Calculated properties

r²SCAN with half a core hole run on amorphous InGaZnO4 of low density (5.24 g/cm³), O atom (neighbours Zn at 1.91 Å (which has 4 O), Zn at 1.97 Å (4 O), In at 2.11 Å (6 O)), defect-free, quenched sample 3, 1 eV broadening, energy scale calibrated to ZnO's measured peak (remark: not checked against measurements; a learned potential made the glass) finished: peak cross-section of the O K-edge absorption (1st of 4 peaks) = 1.00 Mb, peak cross-section of the O K-edge absorption (2nd of 4 peaks) = 0.99 Mb, peak cross-section of the O K-edge absorption (3rd of 4 peaks) = 0.73 Mb, peak cross-section of the O K-edge absorption (4th of 4 peaks) = 0.42 Mb